According to r2SCAN+rVV10, a (10-11) slab of MoH$_{2}$ in No. 186 has a surface energy of 1.51 J/m2.